{"compound": "Pb(PF₆)Br", "space_group": "P1", "method": "r2SCAN shifted to the HSE06 gap + spin-orbit coupling", "refractive index at long wavelengths": 1.77, "electronic permittivity": 3.12, "refractive index at 589 nm": 1.83, "birefringence at long wavelengths": 0.287, "birefringence at 589 nm": 0.364, "Abbe number": 15}
{"compound": "FrCuS₃", "space_group": "C2/c", "method": "r2SCAN+rVV10 shifted to the HSE06 gap", "refractive index at long wavelengths": 2.44, "electronic permittivity": 5.96, "refractive index at 589 nm": 2.76, "birefringence at long wavelengths": 0.510, "birefringence at 589 nm": 0.661, "onset of direct absorption at 1 per μm [eV]": 2.21}
{"compound": "C₁₂H₁₆Cl₂CuN₄O₂", "space_group": "P1̄", "method": "r2SCAN+rVV10 shifted to the HSE06 gap", "refractive index at long wavelengths": 1.73, "electronic permittivity": 2.99, "refractive index at 589 nm": 1.76, "birefringence at long wavelengths": 0.239, "birefringence at 589 nm": 0.257, "Abbe number": 28}
{"compound": "CoFeF5", "space_group": "Immm", "method": "r2SCAN+U shifted to the HSE06 gap", "refractive index at long wavelengths": 1.57, "electronic permittivity": 2.46, "refractive index at 589 nm": 1.59, "birefringence at long wavelengths": 0.055, "birefringence at 589 nm": 0.065, "Abbe number": 31}
{"compound": "K₂AgPbF₈", "space_group": "P1̄", "method": "r2SCAN shifted to the HSE06 gap", "refractive index at long wavelengths": 1.52, "electronic permittivity": 2.31, "refractive index at 589 nm": 1.54, "birefringence at long wavelengths": 0.131, "birefringence at 589 nm": 0.150, "Abbe number": 29}
{"compound": "K2VBr4", "space_group": "Cmmm", "method": "r2SCAN+U+rVV10 shifted to the HSE06 gap", "refractive index at long wavelengths": 1.65, "electronic permittivity": 2.71, "refractive index at 589 nm": 1.67, "birefringence at long wavelengths": 0.023, "birefringence at 589 nm": 0.028, "Abbe number": 36}
{"compound": "Rb4PtO4", "space_group": "C2/m", "method": "r2SCAN shifted to the HSE06 gap", "refractive index at long wavelengths": 1.99, "electronic permittivity": 3.96, "refractive index at 589 nm": 1.94, "birefringence at long wavelengths": 0.410, "birefringence at 589 nm": 0.680, "onset of direct absorption at 1 per μm [eV]": 1.51}
{"compound": "K₂SrGeCl₆", "space_group": "R3", "method": "r2SCAN+rVV10 shifted to the HSE06 gap", "refractive index at long wavelengths": 1.76, "electronic permittivity": 3.09, "refractive index at 589 nm": 1.80, "birefringence at long wavelengths": 0.016, "birefringence at 589 nm": 0.017, "Abbe number": 25}
{"compound": "Na2RuF6", "space_group": "P42/mnm", "method": "r2SCAN shifted to the HSE06 gap", "refractive index at long wavelengths": 1.52, "electronic permittivity": 2.30, "refractive index at 589 nm": 1.53, "birefringence at long wavelengths": 0.018, "birefringence at 589 nm": 0.020, "onset of direct absorption at 1 per μm [eV]": 3.49}
{"compound": "Ba5As2OS", "space_group": "Cmc21", "method": "r2SCAN+rVV10 shifted to the HSE06 gap", "refractive index at long wavelengths": 2.62, "electronic permittivity": 6.87, "refractive index at 589 nm": 3.01, "birefringence at long wavelengths": 0.046, "birefringence at 589 nm": 0.241, "onset of direct absorption at 1 per μm [eV]": 1.19}
{"compound": "C₁₆H₂₆Cl₂N₂O₁₆", "space_group": "P1̄", "method": "r2SCAN+rVV10 shifted to the HSE06 gap", "refractive index at long wavelengths": 1.68, "electronic permittivity": 2.83, "refractive index at 589 nm": 1.72, "birefringence at long wavelengths": 0.278, "birefringence at 589 nm": 0.327, "Abbe number": 25}
{"compound": "Rb2CaI2Br2", "space_group": "I4/mmm", "method": "r2SCAN+rVV10 shifted to the HSE06 gap", "refractive index at long wavelengths": 1.75, "electronic permittivity": 3.06, "refractive index at 589 nm": 1.79, "birefringence at long wavelengths": 0.023, "birefringence at 589 nm": 0.027, "Abbe number": 28}